{"compound": "Pb2Sn2S3Te", "space_group": "P-1, triclinic", "system": "(100) facet, 13.8 Å film", "method": "PET-OMAD-S (machine-learned potential)", "remark": "doubtful: the cells may differ in a second way, such as a distortion that only some of them made, so their differences needn't come from the stated change", "specific surface energy [J/m^2]": 0.4}
{"compound": "Ru2CoNi2Al3", "space_group": "R3m, rhombohedral", "system": "(11-20) facet, 6.1 Å film", "method": "SevenNet-0 (machine-learned potential)", "specific surface energy [J/m^2]": 1.9}
{"compound": "MnFe2PtNi2", "space_group": "P4mm, tetragonal", "system": "(110) facet, 5.6 Å film", "method": "DFT-r2SCAN", "remark": "not the ground state; doubtful: it includes the strain energy of another functional's geometry", "specific surface energy [J/m^2]": 2.1}
{"compound": "PbSnS2", "space_group": "Pmmn, orthorhombic", "system": "(100) facet, 4.1 Å film", "method": "WC", "remark": "doubtful: it includes the strain energy of another functional's geometry", "specific surface energy [J/m^2]": 0.2}
{"compound": "Nb2CrRuN2", "space_group": "P4mm, tetragonal", "system": "(110) facet, 6.4 Å film", "method": "DFT-PBEsol", "specific surface energy [J/m^2]": 2.1}
{"compound": "InGaAl3Sb5", "space_group": "Imm2, orthorhombic", "system": "(010) facet, 8.8 Å film", "method": "DFT-HSE06", "specific surface energy [J/m^2]": 0.6}
{"compound": "CoPt3", "space_group": "P4/mmm, tetragonal", "system": "(110) facet, 5.8 Å film", "method": "DFT-r2SCAN", "specific surface energy [J/m^2]": 2.1}
{"compound": "KAsF6", "space_group": "C2/m", "system": "(001) surface, 8.4 Å film", "method": "DFT-PBEsol", "specific surface energy [J/m^2]": 0.0}
{"compound": "ZrTi2Nb6", "space_group": "C2/m, monoclinic", "system": "(100) facet, 9.6 Å film", "method": "PET-MAD-S 1.6 (machine-learned potential)", "specific surface energy [J/m^2]": 2.6}
{"compound": "V2Sn", "space_group": "I4/mmm", "system": "(100) surface, 8.1 Å film", "method": "DFT-PBEsol", "specific surface energy [J/m^2]": 2.2}
{"compound": "Y6Ru5Ag", "space_group": "Immm, orthorhombic", "system": "(001) facet, 21.5 Å film", "method": "DFT-PBEsol", "specific surface energy [J/m^2]": 1.7}
{"compound": "RuIr5", "space_group": "P4/mmm, tetragonal", "system": "(110) facet, 7.6 Å film", "method": "DFT-PBEsol", "specific surface energy [J/m^2]": 3.4}
{"compound": "La3Ni4Si2", "space_group": "C2/m", "system": "(110) surface, 14.9 Å film", "method": "SevenNet-0 (machine-learned potential)", "specific surface energy [J/m^2]": 1.0}
{"compound": "Co3Pt", "space_group": "I4/mmm, tetragonal", "system": "(100) facet, 7.2 Å film", "method": "HSEsol", "remark": "doubtful: it includes the strain energy of another functional's geometry", "specific surface energy [J/m^2]": 1.9}
{"compound": "D019 MoIr3", "system": "(10-10) facet, 4.7 Å film", "method": "DFT-r2SCAN", "specific surface energy [J/m^2]": 3.0}
{"compound": "tetragonal triuranium silicide", "system": "(101) facet, 7.3 Å film", "method": "PBEsol+SOC", "remark": "doubtful: it includes the strain energy of another functional's geometry", "specific surface energy [J/m^2]": 2.0}
{"compound": "Ba2CaCu2ZnO6", "space_group": "P4/mmm", "system": "(101) surface, 3.7 Å film", "method": "HSE12s", "remark": "doubtful: it includes the strain energy of another functional's geometry", "specific surface energy [J/m^2]": 0.6}
{"compound": "TaWGe", "space_group": "P-62m", "system": "(10-10) surface, 6.1 Å film", "method": "DFT-PBEsol", "specific surface energy [J/m^2]": 2.6}
{"compound": "CaIr4Si2", "space_group": "P42/mnm, tetragonal", "system": "(001) facet, 5.7 Å film", "method": "DFT-r2SCAN", "specific surface energy [J/m^2]": 2.3}
{"compound": "TiNb3", "space_group": "Fm-3m, cubic", "system": "(110) facet, 18.4 Å film", "method": "DFT-r2SCAN", "specific surface energy [J/m^2]": 2.1}
{"compound": "Pd6SnTe2", "space_group": "P-62m, hexagonal", "system": "(10-10) facet, 19.3 Å film", "method": "DFT-HSE06", "remark": "doubtful: it includes the strain energy of another functional's geometry", "specific surface energy [J/m^2]": 0.6}
{"compound": "Cs2LiFeCl6", "space_group": "Fm-3m, cubic", "system": "(110) facet, 7.1 Å film", "method": "PET-OMat-S (machine-learned potential)", "remark": "not the ground state", "specific surface energy [J/m^2]": 0.1}
{"compound": "PdCu3", "space_group": "P63/mmc, hexagonal", "system": "(0001) facet, 8.4 Å film", "method": "MEAM (force field)", "specific surface energy [J/m^2]": 1.3}
{"compound": "RhCoP", "space_group": "P4/nmm, tetragonal", "system": "(100) facet, 8.8 Å film", "method": "DFT-HSE06", "remark": "doubtful: it includes the strain energy of another functional's geometry", "specific surface energy [J/m^2]": 2.2}